| Compound | Symmetry | Case | Functional | Remark | Result |
|---|---|---|---|---|---|
| AcZn2PN4 | I-42m | neutral phosphorus antisite on the zinc site (P_Zn), 32-atom host supercell | r²SCAN+D4 | - | total spin moment per cell 1 μ_B; max. atomic spin moment ms 0.170 μ_B |
| CuGeNO(010) slab | Pmc2_1 | d_slab = 20.2 Å | r²SCAN | - | ionization potential 5.64 eV |
| Pt2Al | I4/mmm | neutral O interstitial, 27-atom cell, Al-rich | SevenNet-l3i5 (machine-learned potential) | - | defect formation energy 0.34 eV |
| ScGe3 | Cmcm | - | HSE | doubtful: it includes the strain energy of another functional's geometry | heat of formation -0.40 eV per atom |
| YCu4Ga8 | C2/m | neutral carbon in an interstitial position (C_i), 26-atom host supercell | DFT-LDA | - | N(E) within ~0.4 eV of EF 0.278 states/eV per atom |
| YCo2Zn(11-20) slab | R3m | d_slab = 4.0 Å | HSE | doubtful | WF 3.91 eV |
| FeAl2 | Fd-3m | neutral Al vacancy (12-fold site), 24-atom cell | LAK | - | N(E) within ~0.4 eV of EF 0.673 states/eV per atom |
| HfZr2TiN4 | P3m1 | neutral nitrogen vacancy defect (Vac_N) (next to 3 Hf and 3 Zr), 32-atom host supercell | HSE | - | N(E) within ~0.4 eV of EF 0.271 states/eV per atom |
| Co2AgCu2Al5(010) slab | Cm | d_slab = 4.0 Å | r²SCAN | - | surface formation energy 1.55 J/m2 |
| BaCaCdAs2 | Cmc21 | - | HISS | - | calculated smallest direct gap 1.613 eV; harmonic mean of the directional hole effective masses 0.314 m₀ |
| MgLaNO | Pca2_1 | - | GGA-PBEsol | - | bulk elastic modulus 96 GPa |
| La5Ag3 | P4/mmm | - | GGA-PBEsol | - | C33 41.55 GPa; C44 27.03 GPa; Poisson's ratio from the Hill-averaged bulk and shear moduli 0.282; polycrystalline longitudinal elastic wave velocity vl 2.853 km/s; polycrystalline shear wave velocity 1.572 km/s; θD from the mean sound velocity 172.1 K |
| Sc4InAlN6 | Pmm2 | Pb substituting for In, 1 in 4 | r²SCAN | - | calculated maximum gap around the Fermi energy 1.094 eV; calculated electronic gap between occupied and empty levels 0.000 eV |
| VCo3 | Pm-3m | (111) surface, 8.0 Å film | r²SCAN | doubtful | surface formation energy 2.18 J/m2 |
| manganese(IV) oxide | - | (001)-oriented film, thickness of about 10 Å, with substitution of the outermost O by Se | HSE | - | magnetization M 1.06 μ_B/atom |
| Sc5GeS5 | C2/m | selenium substituting for sulfur (Se_S) (site 2 of 3), 1/20 substitution | DFT-LDA | doubtful: it includes the strain energy of another functional's geometry | energy of substitution 0.76 eV |
| Ca2Sr6NiPd | Amm2 | - | r²SCAN | doubtful: it includes the strain energy of another functional's geometry | enthalpy of mixing ΔH_mix from the I4mm end members CaSr3Pd and CaSr3Ni 0.381 meV atom⁻¹ |
| Sn6Se5 | C2/m | - | MS0 | doubtful: it includes the strain energy of another functional's geometry | heat of formation -0.21 eV per atom |
| LiVSe2 | R3m | Mg substituting for V, 1 in 7 | GGA-PBEsol | - | calculated electronic gap between occupied and empty levels 0.153 eV |
| V4CrMn3 | P4/mmm | - | PBEsol+DMFT | - | maximum long-time d-shell magnetic moment in the paramagnetic phase 0.256 μ_B; maximum short-time (τ = 0) d-shell moment 1.940 μ_B |
| MgV5Ru6 | - | (001)-oriented film, around 13 Å thick, {110} surface in the parent cubic setting, substitutional Ni on the outermost Ru sites | AM05 | - | N(E) within ~0.2 eV of EF 1.119 states/eV per atom; spin polarization ratio near the Fermi energy 31.01 %; max. atomic spin moment ms 1.631 μ_B |
| potassium zirconium fluoride | C2/c | - | GGA-PBEsol | - | heat of formation -3.43 eV per atom |
| TlCuSe | P4/nmm | neutral fluorine in an interstitial position (F_i), 24-atom host supercell | r²SCAN+rVV10 | - | max. displacement of host atoms 0.268 Å |
| MgPb2SnS4 | P-1 | Bi substituting for Mg, 1 in 4 | r²SCAN | - | lattice parameter along the a axis 4.064 Å; cell parameter along the b axis 7.164 Å; c-axis lattice parameter 7.146 Å; average nearest-neighbor distance at the 6-coordinate dopant site 2.851 Å; relative change in volume per atom 2.269 % |
| Pt6Ga8Si | R-3 | neutral gallium vacancy defect (Vac_Ga) (11-fold site), 30-atom host supercell | r²SCAN | - | N(E) within ~0.4 eV of EF 0.226 states/eV per atom |
| BaPd2Al | R-3m | - | HISS | - | N(E) within ~0.4 eV of EF 0.394 states/eV per atom |
| Ta2Nb3C4 | C2/m | neutral Nb interstitial, 27-atom cell | r²SCAN | - | max. displacement of host atoms 3.033 Å |
| Mg3Si2 | - | (100)-oriented film, thickness of about 8 Å, with substitution of the outermost Mg by Li | PBEsol+D3(BJ) | - | N(E) within ~0.2 eV of EF 0.346 states/eV per atom |
| Cd5S3Te2 | Imm2 | (100) surface, 8.6 Å film | HSE | - | ionization potential 6.24 eV |
| Hf2Nb2Zn(110) slab | I4/mmm | d_slab = 4.7 Å | r²SCAN | - | average nearest-neighbour interatomic distance 2.722 Å; separation of the film's two opposite outermost atomic planes 2.416 Å; smallest interatomic separation 2.603 Å |
| ZrPdIn2 | Cmcm | - | GGA-PBEsol | - | heat of formation -0.45 eV per atom |
| BaRhZn2 | R3m | - | r²SCAN | - | θD from the mean sound velocity 195.9 K |